DFT results

Q: What does rev-vdW-DF2 give for a pseudomorphic V film on Mo(100) (remark: the same calculation in r2SCAN+rVV10 missed its lab check on wetting)?
A: The energy per atom to add monolayer 1 from the unstrained bulk metal (negative if it wets) is -0.43 eV, the energy per atom to add monolayer 2 from the unstrained bulk metal is -0.01 eV, the energy per atom to add monolayer 3 from the unstrained bulk metal is -0.16 eV, the change in surface energy from the first monolayer, against the bulk metal is -0.69 J/m² and the energy per atom to bury the first monolayer under the substrate's top layer is 0.21 eV.

Task: estimate the GGA-PBEsol result for a pseudomorphic Pd film on Mo(110) (remark: the same calculation in r2SCAN+rVV10 missed its lab check on wetting).
Answer: energy per atom to add monolayer 1 from the unstrained bulk metal (negative if it wets) -0.78 eV, energy per atom to add monolayer 2 from the unstrained bulk metal 0.06 eV, energy per atom to add monolayer 3 from the unstrained bulk metal 0.14 eV, change in surface energy from the first monolayer, against the bulk metal -1.80 J/m², binding energy per atom of the first monolayer against free atoms (positive if bound) 5.22 eV and energy per atom to bury the first monolayer under the substrate's top layer 0.99 eV

Q: What does GGA-PBEsol give for a pseudomorphic Zn film on Ag(111) (remark: the same calculation in r2SCAN+rVV10 missed its lab check on wetting)?
A: The energy per atom to add monolayer 1 from the unstrained bulk metal (negative if it wets) is -0.01 eV, the energy per atom to add monolayer 2 from the unstrained bulk metal is -0.03 eV, the energy per atom to add monolayer 3 from the unstrained bulk metal is -0.01 eV, the change in surface energy from the first monolayer, against the bulk metal is -0.02 J/m², the binding energy per atom of the first monolayer against free atoms (positive if bound) is 1.59 eV and the energy per atom to bury the first monolayer under the substrate's top layer is -0.08 eV.

Task: estimate the rev-vdW-DF2 result for pseudomorphic Nb on Al(111) (remark: the same calculation in r2SCAN+rVV10 missed its lab check on wetting).
Answer: energy per atom to add monolayer 1 from the unstrained bulk metal (negative if it wets) 0.70 eV, energy per atom to add monolayer 2 from the unstrained bulk metal 0.08 eV, energy per atom to add monolayer 3 from the unstrained bulk metal 0.17 eV, change in surface energy from the first monolayer, against the bulk metal 1.58 J/m² and energy per atom to bury the first monolayer under the substrate's top layer -0.89 eV

Q: What does GGA-PBEsol give for a pseudomorphic Ti film on Al(111) (remark: the same calculation in r2SCAN+rVV10 missed its lab check on wetting)?
A: The energy per atom to add monolayer 1 from the unstrained bulk metal (negative if it wets) is 0.38 eV, the energy per atom to add monolayer 2 from the unstrained bulk metal is -0.08 eV, the energy per atom to add monolayer 3 from the unstrained bulk metal is 0.04 eV, the change in surface energy from the first monolayer, against the bulk metal is 0.88 J/m², the binding energy per atom of the first monolayer against free atoms (positive if bound) is 5.44 eV and the energy per atom to bury the first monolayer under the substrate's top layer is -0.86 eV.

Task: estimate the GGA-PBEsol result for a pseudomorphic Nb film on Pd(111) (remark: the same calculation in r2SCAN+rVV10 missed its lab check on wetting).
Answer: energy per atom to add monolayer 1 from the unstrained bulk metal (negative if it wets) 0.17 eV, energy per atom to add monolayer 2 from the unstrained bulk metal 0.09 eV, energy per atom to add monolayer 3 from the unstrained bulk metal 0.30 eV, change in surface energy from the first monolayer, against the bulk metal 0.41 J/m² and energy per atom to bury the first monolayer under the substrate's top layer -1.04 eV

Q: What does RPBE give for a pseudomorphic Re film on Fe(100) (remark: the same calculation in r2SCAN+rVV10 missed its lab check on wetting)?
A: The energy per atom to add monolayer 1 from the unstrained bulk metal (negative if it wets) is 0.65 eV, the energy per atom to add monolayer 2 from the unstrained bulk metal is 0.13 eV, the energy per atom to add monolayer 3 from the unstrained bulk metal is 0.13 eV, the change in surface energy from the first monolayer, against the bulk metal is 1.28 J/m², the binding energy per atom of the first monolayer against free atoms (positive if bound) is 6.39 eV and the energy per atom to bury the first monolayer under the substrate's top layer is -0.38 eV.

Q: What does RPBE give for a pseudomorphic Zr film on W(100) (remark: the same calculation in r2SCAN+rVV10 missed its lab check on wetting)?
A: The energy per atom to add monolayer 1 from the unstrained bulk metal (negative if it wets) is -1.54 eV, the energy per atom to add monolayer 2 from the unstrained bulk metal is 0.19 eV, the energy per atom to add monolayer 3 from the unstrained bulk metal is 0.03 eV, the change in surface energy from the first monolayer, against the bulk metal is -2.41 J/m² and the binding energy per atom of the first monolayer against free atoms (positive if bound) is 7.20 eV.

Q: What does GGA-PBEsol give for a pseudomorphic Au film on Nb(100) (remark: the same calculation in r2SCAN+rVV10 missed its lab check on wetting)?
A: The energy per atom to add monolayer 1 from the unstrained bulk metal (negative if it wets) is -1.03 eV, the energy per atom to add monolayer 2 from the unstrained bulk metal is -0.19 eV, the energy per atom to add monolayer 3 from the unstrained bulk metal is 0.11 eV, the change in surface energy from the first monolayer, against the bulk metal is -1.54 J/m², the binding energy per atom of the first monolayer against free atoms (positive if bound) is 4.76 eV and the energy per atom to bury the first monolayer under the substrate's top layer is 1.47 eV.

Q: What does GGA-PBEsol give for pseudomorphic Au/TiN(111) with a clean, Ti-terminated substrate (remark: the same calculation in r2SCAN+rVV10 missed its lab check on wetting; the slab's magnetism may be an artefact)?
A: The energy per atom to add monolayer 1 from the unstrained bulk metal (negative if it wets) is -1.00 eV, the energy per atom to add monolayer 2 from the unstrained bulk metal is -0.06 eV, the energy per atom to add monolayer 3 from the unstrained bulk metal is 0.11 eV, the change in surface energy from the first monolayer, against the bulk metal is -2.06 J/m² and the binding energy per atom of the first monolayer against free atoms (positive if bound) is 4.73 eV.

Task: estimate the RPBE result for pseudomorphic Rh/WC(0001) with a clean, W-terminated substrate (remark: the same calculation in r2SCAN+rVV10 missed its lab check on wetting).
Answer: energy per atom to add monolayer 1 from the unstrained bulk metal (negative if it wets) -1.00 eV, energy per atom to add monolayer 2 from the unstrained bulk metal 0.44 eV, energy per atom to add monolayer 3 from the unstrained bulk metal 0.17 eV, change in surface energy from the first monolayer, against the bulk metal -2.18 J/m² and binding energy per atom of the first monolayer against free atoms (positive if bound) 5.98 eV

Task: estimate the GGA-PBEsol result for pseudomorphic Ni on fcc Co(111) (remark: the same calculation in r2SCAN+rVV10 missed its lab check on wetting).
Answer: energy per atom to add monolayer 1 from the unstrained bulk metal (negative if it wets) -0.12 eV, energy per atom to add monolayer 2 from the unstrained bulk metal 0.02 eV, energy per atom to add monolayer 3 from the unstrained bulk metal 0.01 eV, change in surface energy from the first monolayer, against the bulk metal -0.36 J/m², binding energy per atom of the first monolayer against free atoms (positive if bound) 5.57 eV and energy per atom to bury the first monolayer under the substrate's top layer 0.16 eV

Q: What does rev-vdW-DF2 give for a pseudomorphic Ti film on Ta(100) (remark: the same calculation in r2SCAN+rVV10 missed its lab check on wetting)?
A: The energy per atom to add monolayer 1 from the unstrained bulk metal (negative if it wets) is -0.57 eV, the energy per atom to add monolayer 2 from the unstrained bulk metal is 0.20 eV, the energy per atom to add monolayer 3 from the unstrained bulk metal is 0.10 eV, the change in surface energy from the first monolayer, against the bulk metal is -0.83 J/m², the binding energy per atom of the first monolayer against free atoms (positive if bound) is 5.95 eV and the energy per atom to bury the first monolayer under the substrate's top layer is 0.73 eV.

Q: What does GGA-PBEsol give for epitaxial W lattice-matched in-plane to TiN(111), with a full layer of O at the positions of the next N atoms (remark: the same calculation in r2SCAN+rVV10 missed its lab check on wetting; an idealized termination)?
A: The energy per atom to add monolayer 1 from the unstrained bulk metal (negative if it wets) is 2.58 eV, the energy per atom to add monolayer 2 from the unstrained bulk metal is -0.01 eV, the energy per atom to add monolayer 3 from the unstrained bulk metal is 0.68 eV, the change in surface energy from the first monolayer, against the bulk metal is 5.34 J/m² and the binding energy per atom of the first monolayer against free atoms (positive if bound) is 6.57 eV.

Q: What does GGA-PBEsol give for a pseudomorphic Zn film on Mo(100) (remark: the same calculation in r2SCAN+rVV10 missed its lab check on wetting)?
A: The energy per atom to add monolayer 1 from the unstrained bulk metal (negative if it wets) is -1.19 eV, the energy per atom to add monolayer 2 from the unstrained bulk metal is 0.08 eV, the energy per atom to add monolayer 3 from the unstrained bulk metal is 0.12 eV, the change in surface energy from the first monolayer, against the bulk metal is -1.95 J/m², the binding energy per atom of the first monolayer against free atoms (positive if bound) is 2.77 eV and the energy per atom to bury the first monolayer under the substrate's top layer is 2.03 eV.

Q: What does rev-vdW-DF2 give for pseudomorphic Os/WC(0001) with a clean, W-terminated substrate (remark: the same calculation in r2SCAN+rVV10 missed its lab check on wetting)?
A: The energy per atom to add monolayer 1 from the unstrained bulk metal (negative if it wets) is -0.14 eV, the energy per atom to add monolayer 2 from the unstrained bulk metal is 0.52 eV, the energy per atom to add monolayer 3 from the unstrained bulk metal is 0.11 eV, the change in surface energy from the first monolayer, against the bulk metal is -0.32 J/m² and the binding energy per atom of the first monolayer against free atoms (positive if bound) is 8.86 eV.

Q: What does GGA-PBEsol give for a pseudomorphic Ti film on Pt(110) (remark: the same calculation in r2SCAN+rVV10 missed its lab check on wetting)?
A: The energy per atom to add monolayer 1 from the unstrained bulk metal (negative if it wets) is -1.94 eV, the energy per atom to add monolayer 2 from the unstrained bulk metal is 0.40 eV, the energy per atom to add monolayer 3 from the unstrained bulk metal is -0.29 eV, the change in surface energy from the first monolayer, against the bulk metal is -2.87 J/m², the binding energy per atom of the first monolayer against free atoms (positive if bound) is 7.76 eV and the energy per atom to bury the first monolayer under the substrate's top layer is -0.71 eV.

Q: What does rev-vdW-DF2 give for a pseudomorphic Au film on Ta(100) (remark: the same calculation in r2SCAN+rVV10 missed its lab check on wetting)?
A: The energy per atom to add monolayer 1 from the unstrained bulk metal (negative if it wets) is -1.12 eV, the energy per atom to add monolayer 2 from the unstrained bulk metal is -0.21 eV, the energy per atom to add monolayer 3 from the unstrained bulk metal is 0.07 eV, the change in surface energy from the first monolayer, against the bulk metal is -1.64 J/m², the binding energy per atom of the first monolayer against free atoms (positive if bound) is 4.49 eV and the energy per atom to bury the first monolayer under the substrate's top layer is 1.86 eV.

Q: What does rev-vdW-DF2 give for a pseudomorphic Ni film on Pd(100) (remark: the same calculation in r2SCAN+rVV10 missed its lab check on wetting)?
A: The energy per atom to add monolayer 1 from the unstrained bulk metal (negative if it wets) is 0.34 eV, the energy per atom to add monolayer 2 from the unstrained bulk metal is 0.05 eV, the energy per atom to add monolayer 3 from the unstrained bulk metal is 0.13 eV, the change in surface energy from the first monolayer, against the bulk metal is 0.71 J/m² and the energy per atom to bury the first monolayer under the substrate's top layer is -0.39 eV.

Task: estimate the GGA-PBEsol result for a pseudomorphic Ti film on Ir(110) (remark: the same calculation in r2SCAN+rVV10 missed its lab check on wetting).
Answer: energy per atom to add monolayer 1 from the unstrained bulk metal (negative if it wets) -1.92 eV, energy per atom to add monolayer 2 from the unstrained bulk metal 0.30 eV, energy per atom to add monolayer 3 from the unstrained bulk metal -0.08 eV, change in surface energy from the first monolayer, against the bulk metal -2.96 J/m², binding energy per atom of the first monolayer against free atoms (positive if bound) 7.74 eV and energy per atom to bury the first monolayer under the substrate's top layer -0.21 eV

Task: estimate the GGA-PBEsol result for pseudomorphic Ru on Os(0001) (remark: the same calculation in r2SCAN+rVV10 missed its lab check on wetting).
Answer: energy per atom to add monolayer 1 from the unstrained bulk metal (negative if it wets) -0.14 eV, energy per atom to add monolayer 2 from the unstrained bulk metal 0.03 eV, energy per atom to add monolayer 3 from the unstrained bulk metal -0.01 eV, change in surface energy from the first monolayer, against the bulk metal -0.36 J/m², binding energy per atom of the first monolayer against free atoms (positive if bound) 7.91 eV and energy per atom to bury the first monolayer under the substrate's top layer 0.14 eV

Q: What does rev-vdW-DF2 give for pseudomorphic Hf on W(100) (remark: the same calculation in r2SCAN+rVV10 missed its lab check on wetting)?
A: The energy per atom to add monolayer 1 from the unstrained bulk metal (negative if it wets) is -1.52 eV, the energy per atom to add monolayer 2 from the unstrained bulk metal is 0.12 eV, the energy per atom to add monolayer 3 from the unstrained bulk metal is 0.10 eV, the change in surface energy from the first monolayer, against the bulk metal is -2.42 J/m², the binding energy per atom of the first monolayer against free atoms (positive if bound) is 8.00 eV and the energy per atom to bury the first monolayer under the substrate's top layer is 1.87 eV.

Q: What does rev-vdW-DF2 give for a pseudomorphic Pd film on W(110) (remark: the same calculation in r2SCAN+rVV10 missed its lab check on wetting)?
A: The energy per atom to add monolayer 1 from the unstrained bulk metal (negative if it wets) is -0.90 eV, the energy per atom to add monolayer 2 from the unstrained bulk metal is 0.01 eV, the energy per atom to add monolayer 3 from the unstrained bulk metal is 0.14 eV, the change in surface energy from the first monolayer, against the bulk metal is -2.03 J/m², the binding energy per atom of the first monolayer against free atoms (positive if bound) is 4.92 eV and the energy per atom to bury the first monolayer under the substrate's top layer is 1.24 eV.

Q: What does r2SCAN+rVV10 give for pseudomorphic Ru on bare TaC(100) (remark: this method missed its lab check on wetting)?
A: The energy per atom to add monolayer 1 from the unstrained bulk metal (negative if it wets) is 1.11 eV, the energy per atom to add monolayer 2 from the unstrained bulk metal is 0.47 eV, the energy per atom to add monolayer 3 from the unstrained bulk metal is 0.28 eV, the change in surface energy from the first monolayer, against the bulk metal is 1.80 J/m² and the binding energy per atom of the first monolayer against free atoms (positive if bound) is 5.56 eV.

Task: estimate the RPBE result for pseudomorphic Mo on Os(0001) (remark: the same calculation in r2SCAN+rVV10 missed its lab check on wetting).
Answer: energy per atom to add monolayer 1 from the unstrained bulk metal (negative if it wets) 0.04 eV, energy per atom to add monolayer 2 from the unstrained bulk metal 0.33 eV, energy per atom to add monolayer 3 from the unstrained bulk metal 0.36 eV, change in surface energy from the first monolayer, against the bulk metal 0.10 J/m², binding energy per atom of the first monolayer against free atoms (positive if bound) 5.61 eV and energy per atom to bury the first monolayer under the substrate's top layer -0.15 eV

Q: What does RPBE give for pseudomorphic Pd/TiN(111) with a clean, Ti-terminated substrate (remark: the same calculation in r2SCAN+rVV10 missed its lab check on wetting; the slab's magnetism may be an artefact; this method wrongly makes the bulk metal magnetic)?
A: The energy per atom to add monolayer 1 from the unstrained bulk metal (negative if it wets) is -1.21 eV, the energy per atom to add monolayer 2 from the unstrained bulk metal is 0.22 eV, the energy per atom to add monolayer 3 from the unstrained bulk metal is 0.14 eV and the change in surface energy from the first monolayer, against the bulk metal is -2.51 J/m².

Q: What does RPBE give for a pseudomorphic V film on Rh(100) (remark: the same calculation in r2SCAN+rVV10 missed its lab check on wetting)?
A: The energy per atom to add monolayer 1 from the unstrained bulk metal (negative if it wets) is -0.06 eV, the change in surface energy from the first monolayer, against the bulk metal is -0.12 J/m², the binding energy per atom of the first monolayer against free atoms (positive if bound) is 4.89 eV and the energy per atom to bury the first monolayer under the substrate's top layer is -1.18 eV.

Q: What does rev-vdW-DF2 give for a pseudomorphic W film on Al(111) (remark: the same calculation in r2SCAN+rVV10 missed its lab check on wetting)?
A: The energy per atom to add monolayer 1 from the unstrained bulk metal (negative if it wets) is 1.22 eV, the energy per atom to add monolayer 2 from the unstrained bulk metal is 0.18 eV, the energy per atom to add monolayer 3 from the unstrained bulk metal is 0.40 eV, the change in surface energy from the first monolayer, against the bulk metal is 2.77 J/m², the binding energy per atom of the first monolayer against free atoms (positive if bound) is 7.51 eV and the energy per atom to bury the first monolayer under the substrate's top layer is -1.05 eV.

Task: estimate the rev-vdW-DF2 result for pseudomorphic Al on Rh(111) (remark: the same calculation in r2SCAN+rVV10 missed its lab check on wetting).
Answer: energy per atom to add monolayer 1 from the unstrained bulk metal (negative if it wets) -1.02 eV, energy per atom to add monolayer 2 from the unstrained bulk metal -0.15 eV, energy per atom to add monolayer 3 from the unstrained bulk metal 0.13 eV, change in surface energy from the first monolayer, against the bulk metal -2.60 J/m², binding energy per atom of the first monolayer against free atoms (positive if bound) 4.37 eV and energy per atom to bury the first monolayer under the substrate's top layer -0.68 eV

Q: What does GGA-PBEsol give for a pseudomorphic Ru film on Ag(110) (remark: the same calculation in r2SCAN+rVV10 missed its lab check on wetting)?
A: The energy per atom to add monolayer 1 from the unstrained bulk metal (negative if it wets) is 2.72 eV, the energy per atom to add monolayer 2 from the unstrained bulk metal is -0.05 eV, the change in surface energy from the first monolayer, against the bulk metal is 3.75 J/m², the binding energy per atom of the first monolayer against free atoms (positive if bound) is 5.05 eV and the energy per atom to bury the first monolayer under the substrate's top layer is -0.66 eV.

Task: estimate the RPBE result for a pseudomorphic Mo film on Ir(110) (remark: the same calculation in r2SCAN+rVV10 missed its lab check on wetting).
Answer: energy per atom to add monolayer 1 from the unstrained bulk metal (negative if it wets) -0.31 eV, energy per atom to add monolayer 2 from the unstrained bulk metal 0.39 eV, energy per atom to add monolayer 3 from the unstrained bulk metal 0.19 eV, change in surface energy from the first monolayer, against the bulk metal -0.47 J/m², binding energy per atom of the first monolayer against free atoms (positive if bound) 5.96 eV and energy per atom to bury the first monolayer under the substrate's top layer -0.48 eV

Task: estimate the r2SCAN+rVV10 result for a pseudomorphic Rh film on Au(100) (remark: this method missed its lab check on wetting).
Answer: energy per atom to add monolayer 1 from the unstrained bulk metal (negative if it wets) 1.20 eV, energy per atom to add monolayer 2 from the unstrained bulk metal -0.13 eV, energy per atom to add monolayer 3 from the unstrained bulk metal 0.28 eV, change in surface energy from the first monolayer, against the bulk metal 2.29 J/m², binding energy per atom of the first monolayer against free atoms (positive if bound) 4.58 eV and energy per atom to bury the first monolayer under the substrate's top layer -0.68 eV